DFT results

Formula	Space group	Case	Theory	Remark	Result	measured
TaNbAs4	Cm	-	r²SCAN	-	average volume per atom 18 Å3/atom	-
Br4I2Rb2S	C2/m, No. 12	-	PBEsol	doubtful	relative permittivity ε_r (electronic contribution, averaged over directions) 6.472; direction-averaged n(0) 2.544	-
BrCl2Rb	R-3m, No. 166	-	vdW-DF-cx	without LO-TO splitting	highest-frequency Γ mode without LO–TO splitting 262 cm^-1	-
zinc-blende BeSe	F-43m	+1.2% biaxial strain in the (111) plane	PBEsol	-	average volume per atom 17 Å3/atom	-
CH4	I-43m	at 0.5 GPa	PBEsol+D3(BJ)	-	softest optical mode frequency at q = 0 (negative if unstable) 188.6 cm^-1	-
Ca4ClIP2	R-3m, No. 166	-	mBEEF	-	average electron effective mass 0.53 m0	-
LiZrNO	Pmmn	-	HSE06	-	average volume per atom 11 Å3/atom	-
Ge2NbTi	P2/m, No. 10	-	PBEsol	-	electronic DOS in a window of about ±0.2 eV centered on the Fermi energy 0.535 states/eV per atom; mean magnitude of the group velocity on the Fermi surface 4.423 10⁵ m/s; modulus of rigidity (Hill average) 63.59 GPa; VRH Young's modulus 166.5 GPa; direction-averaged Drude plasma frequency 4.907 eV; product of resistivity and electron mean free path, averaged over directions 11.70 10⁻¹⁶ Ω m²	-
SSeSi	C2/m, No. 12	P = 3 GPa	HSE06+D3	without LO-TO splitting	highest-frequency Γ mode without LO–TO splitting 600 cm^-1	-
VFeCoSi	F-43m	-	r²SCAN	-	ΔE_f -0.4 eV atom⁻¹	-
S2Zr	P63mc, No. 186	lattice fixed to that of VS2	HSE06	-	calculated bandgap 0.0 eV	unstrained S2Zr (phase not stated): band gap = 1.68 eV (indirect)
Ba3GaPd3Si2Zn3	Cm, No. 8	-	MACE-MPA-0 (machine-learned potential)	-	average volume per atom 24 Å3/atom	-
Bi4O4Te3	Amm2, No. 38	-	SevenNet-l3i5 (machine-learned potential)	-	average volume per atom 22 Å3/atom	-
AsGeRu2Sr	I4mm, No. 107	+3% (001) biaxial strain, out-of-plane dimension fixed	SCAN	-	electronic DOS in a window of about ±0.2 eV centered on the Fermi energy 0.488 states/eV per atom	-
ClFILu	R3m, No. 160	lattice fixed to that of LaFClI	HSE06+D3(BJ)	-	softest optical mode frequency at q = 0 (negative if unstable) 41.37 cm^-1	-
SnTe8Ti2Zr	C2/m, No. 12	-	r2SCAN+D3(BJ)	-	average volume per atom 30 Å3/atom	-